Computed values

Compound	Functional	Remark	Activation barrier from the adsorbed reactant [eV]
scission of a ring bond in cyclo[CCHCH(O)CHCHCH]*, yielding CHCCHCHCHCHO*, on Ru(0001)	r2SCAN+rVV10//rev-vdW-DF2	the same calculation in rev-vdW-DF2 missed its lab check	0.89